First-principles data

a-SiO₂ (4.1 OH/nm²), reaction O-H* + Ru(C6H6)(chd) → O-Ru(C6H6)(chd·H)* (Ru(C6H6)(chd) = (benzene)(1,3-cyclohexadiene)ruthenium) at a full inhibitor layer of (dimethylamino)trimethylsilane (bound by SiMe3(NMe2) + H* → SiC3H9* + C2H7N; 2.8 per nm²), less one molecule per cell,, 1.45 nm² cell, gas at 10 Pa; transition-state theory on optB88-vdW//r²SCAN+rVV10 (remark: not checked against measurements; an unconfirmed saddle; one patch of a glass that a learned potential made; the product can fall back, so it assumes a further step that takes 1 s; the slab has a lower form; with estimated vibrations); log10 of the net rate per site in s⁻¹ at 150 °C, for this reaction in the absence of competing ones: -13.0; log10 of the net rate per site in s⁻¹ at 250 °C, for this reaction in the absence of competing ones: -13.4; log10 of the net rate per site in s⁻¹ at 350 °C, for this reaction in the absence of competing ones: -13.7